First-principles data

When Cd2OTe in I-42d is calculated with r2SCAN+D3(BJ), the formation energy is -0.8 eV per atom.